wurtzite Al0.75Sc0.25N with O on 6.25% of the anion sites and compensating vacancies on 2.08% of the cation sites, (0001) film at -1% biaxial strain, one quasi-random Al35Sc12N45O3 cell, single domain by DFT (LDA) (remark: the same calculation in r2SCAN+rVV10 missed its lab check) -> piezoelectric modulus d33,f of a laterally clamped film along the surface normal 7.65 pm/V
β-Si3N4 [P63/m], Au on Si's site, charge -3, Au relaxed off the site, no free-carrier scattering, 1e20 defects/cm³, averaged over directions by PBEsol (partly with r2SCAN force constants) + T-matrix and Boltzmann transport (remark: the same calculation in r2SCAN missed its lab check on dopants that give free carriers; the defect's scattering is probably a little low; this method makes the pure crystal's conductivity far too high) -> LTC at 300 K with the defect modelled solely by changes in interatomic force constants 54.8 W/m·K
encounter complex for gas-phase conversion of SiH₂Cl₂ and Al(C₂H₅)₃ into SiHCl₂CH₂CH₃ and AlH(C₂H₅)₂ by ligand exchange, singlet state by ωB97X-D3(BJ) -> S − S(separated reactants) at 298 K and 1 bar -164.5 J/(mol K), Cl···Al separation in the additional bonding contact between the reactants 2.65 angstrom, Cl-Al Mayer bond order (extra bond between the reactants) 0.24, sum of Hirshfeld atomic charges Σq over the fragment from reactant 1 0.19 e
polar orthorhombic (Pca21) ZrO₂ with Mg on 3.12% of the cation sites and compensating vacancies on 1.56% of the O sites, (111) epitaxial film, biaxial strain of +3%, alloy modelled by one Zr₃₁MgO₆₃ SQS, spatially uniform switching where the spacer layers turn polar and the polar layers turn into spacers by r2SCAN+rVV10 (remark: not checked against measurements; the polar phase is strongly distorted) -> polarization switching barrier 17.0 meV per formula unit, total energy change on polarization reversal with the dopant configuration frozen 10.9 meV per formula unit, ferroelectric polarization P_s along c, half of the total reversal 2P_s 38.1 μC cm⁻², projection of the spontaneous electric polarisation onto the film normal 21.4 μC cm⁻²
F atom elimination from IrHF₂ upon gas-phase electron capture to leave the IrHF⁻ anion by r2SCAN-D4//ωB97X-D3(BJ) (remark: not checked against measurements) -> E_th (thermochemical, 0 K) 2.46 eV
bare (110) face of tungsten, reaction Mo(NMe2)4 → C8H23MoN4* + H* (by C-H scission; Mo(NMe2)4 = tetrakis(dimethylamido)molybdenum) at a full inhibitor layer of acetic acid (bound by AcOH → C2H3O2* + ½ H2; 7.4 per nm²), less one molecule per cell,, supercell area 1.48 nm², p_gas = 10 Pa by transition-state theory on r2SCAN+rVV10 (remark: not checked against measurements; an unconfirmed saddle; the inhibitors move aside, over an unknown barrier; with estimated vibrations) -> activation energy for reaction out of the adsorbed state from the Arrhenius equation at 250 °C 2.10 eV, log10(A / s⁻¹) for the reaction from the adsorbed state at 250 °C 8.6, log k (base 10, k in s⁻¹) for the surface reaction from the adsorbed state at 250 °C -11.6, log10 of the probability of reaction per gas-surface collision at 250 °C -26.8
gas-phase electron-impact dissociative ionization BF₃(NH₃) + e⁻ → F⁺ + BF₂(NH₃) + 2e⁻ by r2SCAN-D4//ωB97X-D3(BJ) (remark: not checked against measurements) -> E_th (thermochemical, 0 K) 24.70 eV
amorphous In-Ga-Zn oxide (In:Ga:Zn = 1:1:4), O atom (bonded to 2 In and 2 Zn at 1.95 to 2.22 Å), defect-free, quenched sample 3 by r2SCAN with semicore states (remark: such values missed their lab check; a learned potential made the glass) -> NQCC C_Q for ¹⁷O -2.01 MHz
gas-phase reaction C6H5NH2 + SiCl(OSiH3)3 → HCl + Si(OSiH3)3(NHC6H5), second reactant: a molecular model of a chloride; surface modeled: silica by PW6B95-D3(BJ)//ωB97X-D3(BJ) (remark: not checked against measurements) -> enthalpy of the singlet transition state for step 2 of 2 relative to the separated reactants at 298 K 2.9 kJ/mol
amorphous InGaZnO4 (cooled at 3 K/ps), O atom (neighbours Ga at 1.83 Å (which has 4 O), Ga at 1.85 Å (4 O), Zn at 1.97 Å (4 O)), defect-free, quenched sample 3 by HSE06 ΔSCF on r2SCAN geometries (remark: not checked against measurements; a learned potential made the glass) -> ΔBE(O 1s) relative to the O mean in the defect-free film 0.60 eV
(2×2) phase of fcc-site O on Ir(111) at 1/4 ML coverage, C atom (in C2H3O; bonded to 3 H and C) of reacted acetic acid (split into C2H3O (on Ir and O) and OH (on Ir)), adsorbed at an areal density of 0.98/nm² by r2SCAN on r2SCAN+rVV10 geometries (remark: other products may be lower) -> ground-state partial charge on C from Bader analysis -0.06 e, Bader charge on core-ionised C, counting the hole's positive charge -1.11 e, gain in QTAIM electron population of the adsorbate due to the core hole (exaggerates the charge transfer) 0.50
gaseous MoCl4 by ωB97M-V//ωB97X-D3(BJ) (remark: the singlet is spin-contaminated, so the true gap may be twice this) -> ΔE_ST (singlet minus triplet) 33.9 kJ/mol
amorphous phase of In-Ga-Zn-O with 1:2:1 cation stoichiometry, Ga atom (with a share of the trapped electrons; neighbours O at 1.88, 1.92 and 2.06 Å; nearest metal Ga at 2.61 Å; 1.63 Å from the defect) at an O vacancy (charge 0; the missing O was bonded to 3 Ga; nearest metals Ga at 1.6 Å, Ga at 1.8 Å, Ga at 2.4 Å, Zn at 2.7 Å and Ga at 3.5 Å) by DFT (r2SCAN) (remark: a learned potential made the glass) -> n_s(defect) − n_s(no defect) within the same atom's sphere 0.19
Cu₂O(100) with a bridging OH density of 5.6 nm⁻², as a model of the native oxide on Cu, reaction Ru(tmm)(CO)3 → Ru(tmm)(CO)2* + CO (Ru(tmm)(CO)3 = tricarbonyl(trimethylenemethane)ruthenium) at a full inhibitor layer of acetylacetone (enol) (bound by Hacac + OH* → C5H7O2* + H2O; 2.8 per nm²), less one molecule per cell,, supercell area 1.43 nm², p_gas = 10 Pa by transition-state theory on rev-vdW-DF2//r2SCAN+rVV10 (remark: not checked against measurements; from a constrained structure, not a true saddle; with estimated vibrations) -> activation energy for reaction out of the adsorbed state from the Arrhenius equation at 250 °C 1.83 eV, log k (base 10, k in s⁻¹) for the surface reaction from the adsorbed state at 250 °C -5.3, log10 k_r (reverse reaction, k_r in s⁻¹) at 250 °C 8.4, log10 of the probability of reaction per gas-surface collision at 250 °C -18.9
the gas-phase reaction TiCp(NMe2)3 → TiCpH(NMe2)2 + MeN=CH2 by ωB97M-V//PBE0-D3(BJ) (remark: not checked against measurements) -> H_TS − H_reactants at 298 K, single step 206.8 kJ/mol, Gibbs free energy of activation at 298 K and 1 bar (one step) 215 kJ/mol, Gibbs free energy of activation at 500 K and 1 bar (one step) 219 kJ/mol, Gibbs free energy of activation at 700 K and 1 bar (one step) 223 kJ/mol
Ru₂Si [Pnma, no. 62], isolated [100] nanowire with a diameter of 0.43 nm, made, 6 atoms per unit cell, composition Ru₄Si₂ by DFT (r2SCAN) (remark: this method missed its lab check on elements' work functions; magnetic here, unlike the bulk, perhaps spuriously) -> electron work function 4.41 eV
diamond cubic Si [Fd-3m], interstitial Ge, charge 0, atom: Ge with 7 Si at 2.37 to 2.91 Å, part of the defect by r2SCAN ΔSCF (remark: such values missed their lab check; one k-point can split like atoms by about 0.3 eV) -> Ge 2p binding energy minus that of germanium substituting for silicon in charge state 0 0.00 eV, initial-state Ge 2p binding-energy shift with respect to the Ge_Si defect with charge 0 0.17 eV, final-state relaxation contribution to the Ge 2p BE shift (reference: Ge on the Si sublattice at charge 0) -0.17 eV
the gas-phase ion-pair formation e⁻ + HfCl2(NEt2) → HfCl2⁻ + NEt2⁺ (rearranged) + e⁻ by PBE0-D3(BJ)//ωB97X-D3(BJ) (remark: not checked against measurements) -> E_th (thermochemical, 0 K) 7.97 eV
gas-phase dissociative ionization e⁻ + GaMe2(OH) → GaMe2⁺ + OH + 2 e⁻ by CCSD(T)//ωB97X-D3(BJ) (remark: not checked against measurements) -> E_th (thermochemical, 0 K) 10.72 eV
Cu(110) surface carrying 5.6 adsorbed bromine atoms per nm², with no termination before adsorption, lateral cell area of 0.72 nm² by r2SCAN+rVV10 (remark: from a provisional projection) -> ⟨ICOHP⟩ of Br–Cu bonds, added Br bound to 2 Cu -1.84 eV, ⟨ICOBI⟩(Br–Cu), added Br, CN_Cu = 2 0.28
polar orthorhombic (Pca21) ZrO2 with Sr on 3.12% of the cation sites and compensating vacancies on 1.56% of the O sites, (111) film at 0% biaxial strain, one quasi-random Zr31SrO63 cell by r2SCAN+rVV10 (remark: not checked against measurements) -> tr(ε^S)/3 (static, relative) 25.2, static relative permittivity ε_r along the film normal at constant strain 25.6, average high-frequency dielectric constant ε_∞ 4.99, static dielectric constant for E ∥ a (long axis), clamped cell 21.6, static dielectric tensor component ε_22 at constant strain 26.3, static relative permittivity ε_r along the polar c-axis at constant strain 27.6
amorphous SiO₂ surface with an OH density of 4.1 nm⁻², reaction Mo(CO)6 → Mo(CO)5* + CO at a full inhibitor layer of 1,2,4-triazole (bound by triazole + OH* → C2H2N3* + H2O; 3.4 per nm²), supercell area 1.45 nm², p_gas = 10 Pa by transition-state theory on HSE06-D3(BJ)//r2SCAN+rVV10 (remark: not checked against measurements; one patch of a glass that a learned potential made; the slab has a lower form; with estimated vibrations) -> log₁₀ of the net reaction rate per surface site (s⁻¹) at 150 °C, side reactions ignored -15.0, log₁₀ of the net reaction rate per surface site (s⁻¹) at 250 °C, side reactions ignored -12.2, log₁₀ of the net reaction rate per surface site (s⁻¹) at 350 °C, side reactions ignored -10.3
pristine TiN(100), Ta atom (bonded to 5 N, and to N of the surface) of intact adsorbed Ta(NMe2)5, adsorbed at an areal density of 0.86/nm² by r2SCAN ΔSCF on r2SCAN+rVV10 geometries (remark: its lab check passed, but had no case like this; its calibration, in a metal, may not carry over; less sure for a transition metal in a compound) -> E_B(Ta 4f7/2) (E_F = 0, calibrated to one experimental line) 24.44 eV
surface dissociation step Al(CH₃)₂F* + * → Al(CH₃)₂* + F* on Al/Ir-terminated IrAl(110) by optB88-vdW//rev-vdW-DF2 (remark: this method puts whole depositions too far uphill) -> Δ_rE for separately adsorbed species 1.01 eV
O₂ interstitial in amorphous In-Zn oxide with a cation ratio of In:Zn = 1:2, at a site beside a void where it rests at charge 0 as a triplet O2 molecule, with O bonded to In at 2.52 Å, In at 2.55 Å, and O bonded to Zn at 2.49 Å by DFT (r2SCAN) (remark: a learned potential made the glass; not checked against measurements, and a related check on crystals missed; one site in one model) -> (0/-1) acceptor level below the conduction band 0.48 eV
amorphous form of In₂O₃, O atom (bonded to 4 In at 2.06 to 2.34 Å), pristine, quenched model 3 by DFT (r2SCAN) (remark: such values missed their lab check; a learned potential made the glass) -> NQCC C_Q for ¹⁷O 2.75 MHz, EFG asymmetry parameter η 0.56
the aqueous conversion of [Hg(C3H3O4)(OH)(H2O)2] (distorted seesaw, singlet, ligand bound by 1 carboxyl O, protonated at carboxyl O) to [Hg(C3H3O4)(OH)(H2O)] (T-shaped, singlet, ligand bound by 1 carboxyl O, protonated at carboxyl O), balanced by liquid water; ligand, in any protonation state: malonate by PBE0-D3(BJ)/SMD//B3LYP-D4 with no outer waters (remark: not checked against measurements) -> standard Gibbs free energy change at 25 °C -9.6 kJ/mol
ordered Hf₀.₅Zr₀.₅O₂ [P2₁, no. 4], lanthanum substitutional on zirconium, ordered alloy by r2SCAN with HSE06 band edges + a polaron self-interaction correction (remark: this method missed its lab check on levels) -> zero-phonon line (ZPL) for electron capture at q = 0 4.82 eV, E_rel (e⁻ capture at q = 0) 1.15 eV, mean phonon energy ħω for electron capture at q = 0 55 meV, lower bound to the Huang-Rhys S factor for electron capture at a centre in charge state 0 21.1, classical electron capture barrier for charge state 0 2.91 eV, PL band width W(300 K) for electron capture by the 0 state 0.67 eV
an O vacancy near the interface of Al2O3 on Al0.25Ga0.75N(0001), 3.9 Å into the amorphous Al2O3 from interface 2, the N face, (000-1), of Al0.25Ga0.75N against Al2O3, at a site bonded to 4 Al, Fermi level at the VBM of Al0.25Ga0.75N, against O2 molecules by DFT (r2SCAN) (remark: one site in one model; not checked against measurements) -> formation energy, charge state +1 4.20 eV, formation energy, charge state 0 6.95 eV
isolated neutral F–Mo diatomic system, lowest electronic state found, classical scattering, repulsive part of the potential, Mo projectile on a stationary F target, lab-frame energy by scalar-relativistic r2SCAN (remark: not checked against measurements) -> nuclear stopping power per unit atomic number density at 605 eV 449 eV Å², nuclear stopping power per unit atomic number density at 1815 eV 820 eV Å², nuclear stopping power per unit atomic number density at 6050 eV 1420 eV Å², nuclear stopping power per unit atomic number density at 18151 eV 1950 eV Å²
the gas-phase ion-pair formation e⁻ + Ti(NHMe)(OMe)3 → Ti(OMe)3⁻ + NHMe⁺ (rearranged) + e⁻ by ωB97M-V//ωB97X-D3(BJ) (remark: not checked against measurements; far from the other functionals) -> E_th (thermochemical, 0 K) 8.91 eV
interstitial O at the coincidence interface of NiAl(110) with bcc Ta(110), one solute atom per 0.70 nm², with Ta strained 0.1% and 0.1% to fit a 2:3 surface-cell match at 0° rotation by DFT (PBEsol) (remark: not checked against measurements; an idealized interface, with no sites tried inside the Ta) -> segregation energy at the most stable site, relative to an interstitial site in bulk NiAl (negative = favourable) -3.69 eV